1. Ti₃VGa₂N₂ in No. 156: r2SCAN magnetic moment 0.0 μB per atom
2. Ba₂MgO₃ in No. 70: r2SCAN magnetic moment 0.0 μB per atom
3. ScPd₂Sn₂ in No. 59: r2SCAN magnetic moment 0.0 μB per atom
4. chalcopyrite BeSiAs₂: r²SCAN0 magnetic moment 0.0 μB per atom